Calculated properties

LAK gives PbTaSe2 (P-6m2) (crystal structure from r2SCAN) (remark: the lattice has imaginary phonons at 295 K in one or more functionals) a ballistic conductance per area (across the (0001) plane) of 0.157 ×10¹⁵ S/m², a ballistic conductance per area (across the (10-10) plane) of 0.450 ×10¹⁵ S/m², a ballistic conductance per area (across the (11-20) plane) of 0.432 ×10¹⁵ S/m² and a ballistic conductance per area (across the (10-11) plane) of 0.446 ×10¹⁵ S/m².

rev-vdW-DF2 on r2SCAN+rVV10 geometries gives the reaction Si-F + H2O → Si-OH + HF of one molecule with one Si-F bond in fluorinated silica glass (SiOF) at 7 at.% F (simulated as Si36F8O68) (one 1.58 Å bond taken as typical, bond lengths at the attacked Si: 1.58 Å to F and 1.60, 1.61, 1.61 Å to O, outgoing F attached to 1 Si) (remark: not checked against measurements; the glass is a bond-switching model) an energy of the molecule beside the bond before it reacts (relative to the free gas and the empty glass) of 0.13 eV.

DD-RSH-CAM gives Ca on Hf's site in HfO2 (P42/nmc) a distance from the Ca atom to its nearest neighbour, O (charge 0) of 2.23 Å, a displacement of the Ca atom from the lattice site (charge 0) of 0.05 Å, a distance from the Ca atom to its nearest neighbour, O (charge -2) of 2.28 Å and a displacement of the Ca atom from the lattice site (charge -2) of 0.02 Å.

r2SCAN+rVV10 predicts that GaEt3 adsorbed on bare Cu(111) (1.14 intact molecules per nm²) (remark: this method missed its lab check) has an adsorption energy (negative if bound) of -1.29 eV.

hybrid DFT (HSE06) gives a near-interface C dangling bond (three C–Si back bonds) in model 3 of polar-face 4H-SiC/SiO2 after H addition (interface 2 (SiO2 on the carbon face, (000-1), of 4H-SiC), 0.9 Å into the 4H-SiC) (remark: one site in one model; a lower structure may be missing; this method missed its lab check) a passivation reaction energy (negative if exothermic) exchanging atoms with H2 molecules (Fermi level at mid-gap of 4H-SiC) of -2.10 eV.

DFT-PBEsol gives wurtzite GaN doped with 8.33% La on the cation sites (fully relaxed Ga44La4N48 supercell, one special quasi-random structure) (remark: not checked against measurements) a longitudinal sound speed along c at open circuit of 7.24 km/s.

ωB97M-V//ωB97X-D3(BJ) gives the gas-phase fragmentation [NbI5]⁺ (rearranged structure) → I⁺ + NbI4 (remark: not checked against measurements; far from the other functionals; includes a large, rough spin-orbit shift) a dissociation energy at 0 K of 3.20 eV.

harmonic transition-state theory on optB88-vdW//rev-vdW-DF2 predicts that the dissociation of adsorbed SiH2I2 into adsorbed SiH2I and I on Mo(111) (remark: the same calculation in rev-vdW-DF2 missed its lab check on barriers; it probably has a faster way to split; no saddle, as the path falls straight to the products; a reactant or product has no intact minimum; further bonds break past the saddle) has a log10 of the forward rate constant in s⁻¹ (200 °C) of 10.0, a log10 of the forward rate constant in s⁻¹ (300 °C) of 10.5, a log10 of the forward rate constant in s⁻¹ (400 °C) of 10.8 and a log10 of the reaction probability per collision from the gas (300 °C) of 0.0.

transition-state theory on optB88-vdW//r2SCAN+rVV10 gives the reaction O-H* + Ti(NMe2)4 → O-Ti(NMe2)3* + HNMe2 (Ti(NMe2)4 = tetrakis(dimethylamido)titanium) on amorphous SiO2 with 4.1 OH/nm² (10 Pa gas pressure, 1.45 nm² cell) (remark: r2SCAN+rVV10 missed its lab check on sticking probabilities; a higher saddle may lie on the way; an unconfirmed saddle; one patch of a glass that a learned potential made; the saddle may be that of another motion; the slab has a lower form; with estimated vibrations) a log10 of the net rate per site in s⁻¹, ignoring competing reactions (150 °C) of 4.2, a log10 of the net rate per site in s⁻¹, ignoring competing reactions (250 °C) of 4.2, a log10 of the net rate per site in s⁻¹, ignoring competing reactions (350 °C) of 4.1 and a log10 of the net rate per site in s⁻¹, ignoring competing reactions (450 °C) of 3.9.

r2SCAN+rVV10 predicts that the reaction Ta-O + HF → Ta-F + H-O of one molecule with one Ta-O bond in amorphous Ta2O5 (at one 1.9 Å bond picked as typical, with the attacked Ta bonded to 6 O, and the leaving O to 3 Ta at angles of 125° and 140° to the bond, in the product) (remark: a learned potential made the glass; the molecule splits at another bond first; the attacked bond doesn't fully break) has a Bader charge of the attacked Ta of 3.00 e, a Bader charge of the leaving O of -1.31 e, a Bader charge of the molecule's F of -0.71 e and a Bader charge of the transferred H of 0.68 e.

DFT-PBEsol gives wurtzite AlN with Mg on 25% of the cation sites and Ge on 25% of the cation sites (stress-free, one quasi-random Al24Mg12Ge12N48 cell) a static permittivity perpendicular to c (at fixed strain) of 9.13 and a static permittivity along c (at fixed strain) of 10.37.

DFT-PBEsol predicts that h-BN-like GaN with 4.17% Nd substitution on the cation sublattice, layers constrained to be planar (fully relaxed Ga46Nd2N48 supercell, one special quasi-random structure) (remark: not checked against measurements) has a lattice constant a of 3.344 Å and a lattice constant c of 4.742 Å.

r2SCAN molecular dynamics predicts that one impact of a neutral 25 eV Ar atom on bare Ru(0001) (incident along the normal, aimed at a point 0.1 Å from the middle of the widest gap between the top atoms, on a line that passes 1.46 Å from Ru at the top and 1.58 Å from Ru at the top, slab at 0 K) (remark: one trajectory, not a mean) has a greatest depth of the Ar (below the host's highest atom, negative above it) of -0.39 Å, a closest approach of the projectile to any Ru atom of 1.72 Å and a greatest recoil energy of any of the slab's Ru atoms of 4.52 eV.

hybrid DFT (HSE06) gives an adsorbed oxygen atom on freestanding single-layer arsenene (β phase) (remark: such sites, shapes and spins missed their lab check) a net spin moment (charge 0) of 0.0 μB, a distance from the O atom to its nearest neighbour, As (charge 0) of 1.79 Å, a height of the O atom above the sheet's outer atomic plane (charge 0) of 0.69 Å, a Bader charge of the O atom (charge 0) of -1.20 e, a net spin moment (charge -2) of 0.0 μB and a distance from the O atom to its nearest neighbour, As (charge -2) of 1.87 Å.

hybrid DFT (HSE06) predicts that W on Ge's site in diamond-cubic Ge (Fd-3m) has a distance from the W atom to its nearest neighbour, Ge (charge 0) of 2.48 Å, a displacement of the W atom from the lattice site (charge 0) of 0.11 Å, a distance from the W atom to its nearest neighbour, Ge (charge -1) of 2.44 Å and a displacement of the W atom from the lattice site (charge -1) of 0.01 Å.

r2SCAN+rVV10 gives wurtzite AlN with zirconium substituted on 6.25% of cation sites and a compensating cation-vacancy concentration of 2.08% of cation sites ((0001)-oriented film at +2% biaxial strain, single Al44Zr3N48 special quasirandom structure) (remark: not checked against measurements) a lattice constant a of 3.212 Å and a lattice constant c of 4.883 Å.